Simulation summary

According to r2SCAN+rVV10, Ba2GeTe2Se2 (P21/m) (at 600 K) has a frequency at which the normalised accumulated lattice thermal conductivity reaches 50% of 24 cm-1 and a frequency at which the normalised accumulated lattice thermal conductivity reaches 90% of 80 cm-1.
According to r2SCAN, Cu2BeGeS4 (I-42m) (at 600 K) has a third-order anharmonic force in classically sampled thermal configurations as a percent of the harmonic force of 26, a four-phonon percentage of the total scattering rate of heat-carrying phonons of 21 and a 100 × κC/(κP + κC) of 6.